Calculated properties

| compound | symmetry | method | result |
|---|---|---|---|
| V₃Sr₂O₉ | P2₁/c | r2SCAN+U | enthalpy of formation -2.85 eV/atom |
| Fe2RhIr9 | P4/mmm | r2SCAN | Fe spin moment magnitude (with SOC) 3.21 μB |
| Ga₄EuNa | P6̄m2 | r2SCAN | DOS at EF 0.54 per eV per atom |
| RhCr₂N | R3m | r2SCAN | magnetic moment 0.00 μ_B/atom |
| ScKRb₂H₆ | Fm3̄m | r2SCAN | calculated minimum direct band gap 3.44 eV |
| Cu₂Sc₂P₃ | C2/m | r2SCAN | shear modulus G 63.5 GPa; E-modulus 160 GPa; Poisson ratio (ν) 0.26; calculated density 4.63 g/cm^3; bulk modulus B 110 GPa; universal anisotropy index A^U 0.43 |
| Ir₂TbSi₂ | P4/nmm | r2SCAN | interband ε2 at 3 eV 10; interband ε2 at 5 eV 8.9 |
| C₁₄H₂₄AuKN₂O₆S₂ | P1̄ | r2SCAN+rVV10 shifted to the HSE06 gap | refractive index for 589 nm light polarised at an angle of 37° to the a-axis 1.60; n(589 nm) at 34° from the b axis 1.69; refractive index at 589 nm at 35° to the c axis 1.81 |
| Cu₂GdCeO₂Te₂ | P4mm | r2SCAN shifted to the HSE06 gap | n⊥c (λ = 589 nm) 2.83; nc(589 nm) 2.79 |
| germanium diarsenide | Pbam | r2SCAN+rVV10 | electron effective mass 0.20 m0 |
| RbAgCoBr5 | C2/c | r2SCAN+U+rVV10 | energy above the hull (EAH) 59 meV/atom; calculated density 4.32 g/cm^3 |
| HfTa2Mo3 | P4/mmm | r2SCAN | hafnium 5d density of states at the Fermi energy per eV per hafnium atom 0.81; tantalum 5d density of states at the Fermi energy per eV per tantalum atom 0.57; molybdenum 4d density of states at the Fermi energy per eV per molybdenum atom 1.16 |